Calculated properties

compound; case; method; remark; result
Mn at the Σ7(321)[-111] symmetric tilt GB in fcc Rh; substitutional solute on the Rh site, 3.7 atoms nm⁻²; PBEsol; -; magnetic moment of the Mn solute 3.10 μB
gas-phase dissociative electron attachment e⁻ + ZrCl2(NEt2) → ZrCl(NEt2) + Cl⁻; -; ωB97M-V//ωB97X-D3(BJ); "not checked against measurements; a ground state's spin is unsure"; thermochemical threshold energy at 0 K 1.88 eV